Computed values

| formula | symmetry | functional | frequency of the highest phonon mode [cm^-1] | highest long-wavelength LO phonon frequency ω_LO [cm^-1] | average phonon frequency ⟨ω⟩ [cm^-1] | Debye characteristic temperature from the first moment of the phonon spectrum [K] | largest gap in the vibrational density of states (VDOS) [cm^-1] | E_ZPE [meV atom⁻¹] |
|---|---|---|---|---|---|---|---|---|
| Al2 Mg1 S6 Te1 | C2/c | r²SCAN | 512 | 512 | 242 | 463 | 0 | 44.9 |